## Si–O bond cleavage in SiF$_{3}$-OB(OH)$_{3}$⁻ (borosilicate glass cluster model) by H$_{3}$PO$_{4}$ in aqueous solution, microsolvated by 3 extra waters, 1 mol/L etchant, associative route
r2SCAN-D4/SMD//B3LYP-D4 results
remark: this method missed its lab check
Gibbs free energy barrier at 25 °C (largest rise from the reactants or any preceding minimum): 25.7 kJ/mol
base-10 logarithm of the per-bond Eyring rate in s⁻¹ at 25 °C and an etchant concentration of 1 mol L⁻¹: 8.3

## breaking of a residual Si–Cl bond in SiO$_{2}$ (modeled as a Si(OSiH$_{3}$)$_{3}$-Cl cluster) by HF$_{2}$⁻ in water, 3 added explicit waters, c(etchant) = 1 mol/L, direct no-adduct path instead of the lowest path located
LC-ωPBE-D3(BJ)/SMD//B3LYP-D4 results
remark: this method missed its lab check
Gibbs free energy barrier at 25 °C (largest rise from the reactants or any preceding minimum): 58.7 kJ/mol

## aqueous silicon–hydrogen bond oxidation in the Si(SiH$_{3}$)$_{3}$–H cluster model of Si with HOCl as the oxidizer, microsolvated by 3 additional waters, 1 mol/L etchant, concerted oxidation
DLPNO-CCSD(T)/CBS//B3LYP-D4 plus ωB97M-V/SMD solvation results
remark: this method missed its lab check; B3LYP-D4 and ωB97M-V disagree, so the saddle may be misplaced
Gibbs free energy barrier at 25 °C (largest rise from the reactants or any preceding minimum): 126.6 kJ/mol
base-10 logarithm of the per-bond Eyring rate in s⁻¹ at 25 °C and an etchant concentration of 1 mol L⁻¹: -9.4

## aqueous cleavage of the Si-F bond of Si(OSiH3)3-F (a cluster model of fluorinated SiO2) by water (helped by F⁻), microsolvated by 3 extra waters, 1 mol/L etchant, associative route
r2SCAN-D4/SMD//B3LYP-D4 results
remark: this method missed its lab check
effective activation Gibbs energy at 25 °C (maximum rise above the lowest preceding minimum, reactants and off-path minima included): 52.2 kJ/mol
base-10 logarithm of the per-bond Eyring rate in s⁻¹ at 25 °C and an etchant concentration of 1 mol L⁻¹: 3.7

## aqueous cleavage of the Si-H bond of SiH(SiH3)2-H (a cluster model of silicon) by HF with HCl, direct mechanism with no adduct intermediate, 3 additional explicit waters, preformed etchant complex at 1 mol/L
LC-ωPBE-D3(BJ)/SMD//B3LYP-D4 results
remark: this method missed its lab check
Gibbs free energy barrier at 25 °C (largest rise from the reactants or any preceding minimum): 98.5 kJ/mol
log10 of the per-bond transition state theory rate in s⁻¹ at 25 °C with 1 M preformed etchant complex: -4.5

## aqueous cleavage of the Si-Si bond of SiH(OSiH3)2-SiH3 (a cluster model of silicon's native oxide) by F⁻, microsolvated by 3 extra waters, 1 mol/L etchant, associative route
r2SCAN-D4/SMD//B3LYP-D4 results
remark: this method missed its lab check; B3LYP-D4 and ωB97M-V disagree, so the saddle may be misplaced
Gibbs free energy barrier at 25 °C (largest rise from the reactants or any preceding minimum): 55.6 kJ/mol
base-10 logarithm of the per-bond Eyring rate in s⁻¹ at 25 °C and an etchant concentration of 1 mol L⁻¹: 3.0

## aqueous cleavage of the Si-Si bond of SiH-Si across the dimer of a nine-atom cage cut from Si(100) and capped with H (a cluster model of silicon) by F⁻, microsolvated by 3 extra waters, 1 mol/L etchant, associative route
ωB97M-V/SMD//B3LYP-D4 results
remark: this method missed its lab check
Gibbs free energy barrier at 25 °C (largest rise from the reactants or any preceding minimum): 82.7 kJ/mol
base-10 logarithm of the per-bond Eyring rate in s⁻¹ at 25 °C and an etchant concentration of 1 mol L⁻¹: -1.7
per-bond log_10(k$_{TST}$/L mol⁻¹ s⁻¹) at 25 °C in the dilute limit: -1.7

## Ga-O bond-breaking step in wet etching of Ga$_{2}$O$_{3}$ (modeled by the Ga(OH)$_{2}$(H$_{2}$O)-OGa(OH)$_{2}$(H$_{2}$O) cluster) by liquid water, hydrolytic cleavage in neat water with 3 additional explicit waters
LC-ωPBE-D3(BJ)/SMD//B3LYP-D4 results
remark: this method missed its lab check; the metal has fewer neighbors than in many solids, so may react far more easily than its film; the metal may hold too few waters; ωB97M-V's barriers on metals are below measured ones; forms with a further bridge, which can be much lower, were left out
Gibbs free energy barrier at 25 °C (largest rise from the reactants or any preceding minimum): 35.3 kJ/mol
decadic logarithm of the Eyring–Polanyi rate per bond in s⁻¹ at 25 °C in neat water: 6.6

## aqueous cleavage of the Si-O bond of Si(OH)-O at a bridgehead of the cage Si(OSiH2O)3SiH (a cluster model of SiO2) by water, extra explicit H2O: 3, medium: pure water, mechanism: associative
LC-ωPBE-D3(BJ)/SMD//B3LYP-D4 results
remark: this method missed its lab check
Gibbs free energy barrier at 25 °C (largest rise from the reactants or any preceding minimum): 90.1 kJ/mol
decadic logarithm of the Eyring–Polanyi rate per bond in s⁻¹ at 25 °C in neat water: -3.0

## H$_{2}$SO$_{4}$-assisted hydrolysis of the Si–O bond in the SiO$_{2}$ cluster model Si(OH)$_{3}$-OSiH$_{3}$ in aqueous solution, 1 M pre-complexed etchant, +3 explicit H2O, associative route
ωB97M-V/C-PCM//B3LYP-D4 results
remark: this method missed its lab check
Gibbs free energy barrier at 25 °C (largest rise from the reactants or any preceding minimum): 69.6 kJ/mol
log10 of the per-bond transition state theory rate in s⁻¹ at 25 °C with 1 M preformed etchant complex: 0.6

## the aqueous cleavage of the Hf-N bond of Hf(NH2)3-NHHf(NH2)3 (a cluster model of a nitrogen-rich nitride of Hf) by H2O2 (keeping its O-O bond), 3 further explicit waters, etchant at 1 mol/L, an alternative to the lowest path found, a path on which the metal first binds the new group
ωB97M-V/C-PCM//B3LYP-D4 results
remark: this method missed its lab check; the metal has fewer neighbors than in many solids, so may react far more easily than its film; the metal may hold too few waters; ωB97M-V's barriers on metals are below measured ones; forms with a further bridge, which can be much lower, were left out
Gibbs free energy barrier at 25 °C (largest rise from the reactants or any preceding minimum): 71.1 kJ/mol

## the aqueous cleavage of the Ge-H bond of Ge(SiH3)(OH)2-H (a cluster model of SiGe) by OH⁻, 3 further explicit waters, etchant at 1 mol/L, associative path
LC-ωPBE-D3(BJ)/SMD//B3LYP-D4 results
remark: this method missed its lab check; ωB97M-V's barriers for Ge and SiGe are far above those from measured etch rates
Gibbs free energy barrier at 25 °C (largest rise from the reactants or any preceding minimum): 96.1 kJ/mol
base-10 logarithm of the per-bond Eyring rate in s⁻¹ at 25 °C and an etchant concentration of 1 mol L⁻¹: -4.0

## cleavage of the Ga–P bond by aqueous OH⁻ in the Ga(OH)$_{2}$(H$_{2}$O)-PH$_{2}$ cluster model of GaP, hydrolysis reaction, 3 additional explicit waters, etchant concentration 1 mol/L
LC-ωPBE-D3(BJ)/SMD//B3LYP-D4 results
remark: this method missed its lab check; the metal has fewer neighbors than in many solids, so may react far more easily than its film; the metal may hold too few waters; ωB97M-V's barriers on metals are below measured ones
Gibbs free energy barrier at 25 °C (largest rise from the reactants or any preceding minimum): 93.6 kJ/mol
base-10 logarithm of the per-bond Eyring rate in s⁻¹ at 25 °C and an etchant concentration of 1 mol L⁻¹: -3.6

## wet-etch step in which HCl in water breaks the In-O bond of the In$_{2}$O$_{3}$ cluster model In(OH)$_{2}$(H$_{2}$O)-OIn(OH)$_{2}$(H$_{2}$O), pathway with the new ligand coordinating to the metal first, 3 additional explicit waters, preformed etchant complex at 1 mol/L
PBE0-D3(BJ)/SMD//B3LYP-D4 results
remark: this method missed its lab check; the metal has fewer neighbors than in many solids, so may react far more easily than its film; the metal may hold too few waters; ωB97M-V's barriers on metals are below measured ones; forms with a further bridge, which can be much lower, were left out
Gibbs free energy barrier at 25 °C (largest rise from the reactants or any preceding minimum): 28.7 kJ/mol
log10 of the per-bond transition state theory rate in s⁻¹ at 25 °C with 1 M preformed etchant complex: 7.8

## Ge-O bond-breaking step in wet etching of GeO$_{2}$ (modeled by the Ge(OH)F$_{2}$-OGe(OH)$_{3}$ cluster) by liquid water, extra explicit H2O: 3, medium: pure water, mechanism: associative
PBE0-D3(BJ)/SMD//B3LYP-D4 results
remark: this method missed its lab check
effective activation Gibbs energy at 25 °C (maximum rise above the lowest preceding minimum, reactants and off-path minima included): 28.8 kJ/mol
decadic logarithm of the Eyring–Polanyi rate per bond in s⁻¹ at 25 °C in neat water: 7.7

## aqueous-phase silicon–oxygen bond cleavage by OH⁻ in hydrogen silsesquioxane modeled as the SiH$_{3}$–OSiH$_{3}$ cluster, microsolvated by 3 extra waters, 1 mol/L etchant, associative route
PBE0-D3(BJ)/SMD//B3LYP-D4 results
remark: this method missed its lab check; rough, as its top isn't a saddle
Gibbs free energy barrier at 25 °C (largest rise from the reactants or any preceding minimum): 37.1 kJ/mol
base-10 logarithm of the per-bond Eyring rate in s⁻¹ at 25 °C and an etchant concentration of 1 mol L⁻¹: 6.3